[Sb(C4H4O6)(OH)(H2O)] species in an aqueous medium, seesaw, singlet, ligand bound by 1 alcohol O and 1 carboxyl O, protonated at alcohol O and carboxyl O; ligand, in any protonation state: L-tartrate / B3LYP-D4/C-PCM with no outer waters / bond length from Sb to the ligand's alcohol O 2.046 Å / bond distance between the antimony centre and the carboxyl O donor atom 2.110 Å / Sb–OOH distance 2.020 Å / length of the Sb–O(aqua) bond 2.526 Å